MnBPb (P21/m), spins 90° spiral
functional: AM05
N(E) within ~0.4 eV of EF: 0.816 states/eV per atom
maximum site-projected spin moment: 2.234 μ_B
energy difference ΔE with respect to the FM-initialised solution: 71.93 meV per Mn atom

tetragonal PbZrN2 (I-42d)
functional: LDA
remark: doubtful: the gap is so narrow that the bands may be crossed or inverted
calculated lowest direct band-gap energy E_dir: 0.599 eV

Co2PtNi3 (R-3m)
functional: r2SCAN
calculated bandgap: 0.00 eV

tetragonal CO2 (carbon dioxide) (P4_2/mnm)
functional: PBE0
calculated lowest direct band-gap energy E_dir: 10.71 eV

trigonal Eu2ZnH6 (P-3m1)
functional: HSE06
remark: doubtful
calculated bandgap: 0.73 eV

Na2CdMnCl6 (R3)
functional: DD-r²SCANH
net magnetization: 0.50 μ_B/atom

tetragonal La2Ru3CoAl4 (P-4m2)
functional: HSE12s
average volume per atom: 18.6 A^3/atom

Mn8Te3Se5 (Cm), on the lattice of Zn8Te3Se5
functional: rVV10
net magnetization: 1.85 μ_B/atom

ZnNi5 (P6/mmm)
functional: LDA
N(E) within ~0.2 eV of EF: 1.463 states/eV per atom
spin polarisation near the Fermi level: -1.12 %
maximum site-projected spin moment: 0.025 μ_B

monoclinic HfNbCrN3 (C2)
functional: HSE12s
net magnetization: 0.42 μ_B/atom

tetragonal MgPbP2 (I-42d), +1.6% strain applied along the [001] axis
functional: r2SCAN
harmonic mean of the directional hole effective masses: 0.217 m₀
median ħω of optical transitions: 3.100 eV
elastic strain energy: 0.935 meV/atom
tension-positive uniaxial stress: 0.734 GPa

tetragonal CeRu2As2 (I4/mmm)
functional: PBEsol+SOC
N(E) within ~0.2 eV of EF: 1.347 states/eV per atom
maximum site-projected spin moment: 0.422 μ_B
largest magnitude of the atomic orbital moment μL: 0.355 μ_B